Computed values

At the r²SCAN level, MnLi5 in Cmmm (on the lattice of MnPt5) shows a magnetic moment per atom of 0.67 μ_B/atom.
According to BLYP, Cs2AsBr5 in I4mm has a ⟨ε∞⟩ of 2.945, a directionally averaged long-wavelength refractive index of 1.716 and a double refraction (ne − no) of -0.156.